PBEsol run on rhombohedral BaHgF4 (space group R-3m, no. 166) finished: density = 6.814 g cm⁻³, average nearest-neighbor distance ⟨d_NN⟩ = 2.443 Å, lattice constant a = 4.184 Å, length of lattice vector c = 19.96 Å, ⟨d⟩ from the Hg site to its 8 NNs = 2.467 Å
PBEsol run on trigonal Cd6SeTe5 (space group P3m1, no. 156) finished: density = 5.777 g cm⁻³, average nearest-neighbor distance ⟨d_NN⟩ = 2.769 Å, lattice constant a = 4.548 Å, length of lattice vector c = 22.33 Å, ⟨d⟩ from the Cd site to its 4 NNs = 2.788 Å
r2SCAN run on monoclinic Ge3TiO8 (space group P2/m, no. 10) finished: density = 5.657 g cm⁻³, average nearest-neighbor distance ⟨d_NN⟩ = 1.896 Å, lattice constant a = 4.468 Å, unit-cell parameter b = 2.891 Å, length of lattice vector c = 8.948 Å, conventional-cell β = 90.13 degrees
LDA run on Pt2CdSe3 (space group P-3m1) finished: density = 10.24 g cm⁻³, average nearest-neighbor distance ⟨d_NN⟩ = 2.509 Å, lattice constant a = 7.353 Å, length of lattice vector c = 5.123 Å, ⟨d⟩ from the Cd site to its 6 NNs = 2.838 Å
PBEsol run on cubic LiCaSnNbO6 (space group F-43m, no. 216) finished: density = 4.691 g cm⁻³, average nearest-neighbor distance ⟨d_NN⟩ = 2.132 Å, lattice constant a = 7.949 Å, ⟨d⟩ from the Sn site to its 6 NNs = 2.020 Å
PBE run on NaCl-type tin antimonide finished: density = 6.739 g cm⁻³, average nearest-neighbor distance ⟨d_NN⟩ = 3.094 Å, lattice constant a = 6.189 Å, ⟨d⟩ from the Sb site to its 6 NNs = 3.094 Å [observed: density 6.94 g/cm³ (B1), a = 6.13 Å (NaCl type)]
PBE run on orthorhombic BaC8 (space group Fddd, no. 70) finished: density = 3.459 g cm⁻³, average nearest-neighbor distance ⟨d_NN⟩ = 1.611 Å, lattice constant a = 4.993 Å, unit-cell parameter b = 8.652 Å
PBE run on PbSnTe2 (space group R-3m) finished: density = 7.109 g cm⁻³, average nearest-neighbor distance ⟨d_NN⟩ = 3.221 Å, lattice constant a = 4.576 Å, length of lattice vector c = 22.45 Å, ⟨d⟩ from the Te site to its 6 NNs = 3.238 Å
PBEsol run on BaSnO3 (space group Imma), started as Pnma finished: density = 7.201 g cm⁻³, average nearest-neighbor distance ⟨d_NN⟩ = 2.223 Å, lattice constant a = 5.831 Å, unit-cell parameter b = 8.245 Å, length of lattice vector c = 5.833 Å, minimum pair distance r_min around Sn sites = 2.062 Å [observed: BaSnO3 (cubic, Pm-3m): density 7.24 g/cm³ (298 K)]
r2SCAN run on cubic potassium calcium iodide (space group Pm-3m, no. 221) finished: density = 3.287 g cm⁻³, average nearest-neighbor distance ⟨d_NN⟩ = 3.328 Å, lattice constant a = 6.148 Å, ⟨d⟩ from the Ca site to its 6 NNs = 3.074 Å [observed: KCaI3 (Cmcm): density 3.81 g/cm³]
PBE run on AlGaN2 (space group P3m1) finished: density = 4.614 g cm⁻³, average nearest-neighbor distance ⟨d_NN⟩ = 1.923 Å, lattice constant a = 3.174 Å, length of lattice vector c = 5.146 Å, ⟨d⟩ from the Ga site to its 4 NNs = 1.960 Å
PBEsol run on trigonal Sc5RuN6 (space group P-3m1, no. 164) finished: density = 5.273 g cm⁻³, average nearest-neighbor distance ⟨d_NN⟩ = 2.199 Å, lattice constant a = 3.166 Å, length of lattice vector c = 14.87 Å, ⟨d⟩ from the Ru site to its 6 NNs = 2.106 Å